Computed values

With MACE-MPA-0 (machine-learned potential), we obtain for monoclinic Fe3NiB4 (Cm, no. 8) ([100] axis strained uniaxially by -0.5%) a volume of 7.8 Å3/atom.

With DFT (PBEsol), we obtain for BaCaNb2O6 (Fm-3m) a Poisson's ratio (Voigt–Reuss–Hill average) of 0.305, a longitudinal wave speed c_L in a polycrystal of 7.230 km/s, a shear sound speed (polycrystalline) of 3.829 km/s and a Debye temperature from elastic constants of 540.1 K.